Calculated properties

1. Zr5Al2C3 (R-3m): vdW-DF-C09 computed E_gap 0.0 eV
2. In₅P₃Sb₂ (Imm2, orthorhombic), (001)-plane biaxial strain: +1.5%: PET-MAD-S 1.6 (machine-learned potential) cell volume per atom 29 Å³ per atom
3. C₄H₁₂F₄O₂Se₂Sn₂ (P1̄, triclinic), at a pressure of 1.5 GPa: rVV10 cell volume per atom 11 Å³ per atom
4. Ni₃Au₂Zn₃ (P4̄m2, tetragonal), -0.75% axial strain in the [001] direction: revTPSS N(E) within ~0.2 eV of E_F 0.363 states/eV per atom, strain energy E_s 0.484 meV/atom, uniaxial stress σ (positive in tension) -0.706 GPa
5. GdY₃Ti₄O₁₂ (Pm, monoclinic): PBEsol (remark: not the ground state) avg. NN distance at the Ti site (6 neighbors) 2.015 angstrom
6. ZrTe2 (P63mc): r2SCAN+D3(BJ) c33 33.82 GPa, c44 8.29 GPa, Voigt-Reuss-Hill Poisson ratio ν_VRH 0.241
7. ZnTlGaSe2Te2 (C2): PBEsol avg. NN distance at the Tl site (4 neighbors) 2.773 angstrom
8. Ba₆Sr₅CaMg₄ (C2/m, monoclinic), (010)-plane biaxial strain: +1%: r2SCAN distance from Mg to its farthest first-shell neighbor 4.292 angstrom, (010) out-of-plane strain -1.023 %
9. LuHfZr₂N₄ (P2/m, monoclinic): r2SCAN (remark: without LO-TO splitting) highest phonon wavenumber at q = 0 (without LO–TO splitting) 558 cm⁻¹
10. CoSn₄ (Ccce, orthorhombic), keeping the AuSn₄ lattice: v2-sregTM computed E_gap 0.0 eV
11. WZrSe₃Te (P3̄m1, trigonal): r2SCAN+rVV10 computed E_gap 0.0 eV
12. Ge₂Te₅ (C2/m, monoclinic), +3.6% shear, axes [100] and [010]: vdW-DF-C09 strain energy E_s 2.700 meV/atom, tangential stress 0.757 GPa
13. Hf3Zr3RuBi2 (P-62m): SevenNet-l3i5 (machine-learned potential) cell volume per atom 22 Å³ per atom
14. Zn₂Si₂Bi₃Sb (C2, monoclinic): LDA cell volume per atom 29 Å³ per atom
15. PtCo₂CuAl₄ (R3̄m, rhombohedral): PBEsol computed E_gap 0.0 eV
16. GdScSi (I4/mmm, tetragonal), (001)-plane biaxial strain: +1.5%: PBEsol cell volume per atom 23 Å³ per atom